Calculated properties

With r2SCAN meta-GGA, we obtain for Ba₃V₂O₈ (space group R-3m) a Pugh's ratio B/G of 2.26, a longitudinal speed of sound of 4.94 km s⁻¹, a shear-wave speed cs of 2.61 km s⁻¹, an average elastic wave velocity vm of 2.92 km s⁻¹, a θD of 345 K and a κ_min of 0.89 W/mK. Calculations on YMo₂Ga₂ (space group I4/mmm) with r2SCAN meta-GGA yield a principal EFG component Vzz at the Y site of -1.67 ×10²¹ V/m², an EFG asymmetry parameter η at the Y site of 0.00, a principal EFG component Vzz at the Mo site of -0.74 ×10²¹ V/m², an EFG asymmetry parameter η at the Mo site of 0.00, a Mo quadrupolar coupling constant CQ (absolute value) of 0.392 MHz and a highest zero-field quadrupole resonance frequency of the Mo nuclei of 0.118 MHz. With r2SCAN meta-GGA, we obtain for Y₂Pt₂Si (space group C2/c) a DOS at EF with SOC of 0.53 per eV per atom and an E_coh (SOC) of 5.82 eV per atom. With r2SCAN+rVV10, we obtain for Ta₃Te₂Se₄ (space group P3m1) a plasma frequency ωp of 1.76 eV, a vF,rms of 2.67 ×10⁵ m/s, an electrical resistivity times electron MFP of 45.9 ×10⁻¹⁶ Ω m², a lowest plasma frequency ωp of 0.08 eV, a maximum plasma energy ħω_p of 2.15 eV and a ρλ product along the best axis of 30.6 ×10⁻¹⁶ Ω m².